Calculated properties

When the gas-phase ligand exchange Hf(CH3)I3 + Al(CH3)3 → Hf(CH3)2I2 + Al(CH3)2I is calculated with collision-limit rate theory on ωB97M-V//ωB97X-D3(BJ) (remark: not checked against measurements; no saddle was found, and the real rate may be far lower), the log10 of an upper bound on the reaction probability per collision (100 °C, high-pressure limit) is -1.6, the log10 of an upper bound on the reaction probability per collision (200 °C, high-pressure limit) is -1.0, the log10 of an upper bound on the reaction probability per collision (300 °C, high-pressure limit) is -0.7 and the log10 of an upper bound on the reaction probability per collision (400 °C, high-pressure limit) is -0.5.
When one Ru atom filling a single Si vacancy 5.1 Å beneath the Si/Ti-terminated (0001) facet of Ti₅Si₃ is calculated with r2SCAN+rVV10 on rescaled rev-vdW-DF2 geometries (remark: the same calculation in rev-vdW-DF2 missed its lab check on pure metals; the slab may have a lower magnetic state; run without spin, though it may be magnetic), the substitution energy (Ru taken from solid Ru, Si returned to solid Si) is 1.77 eV.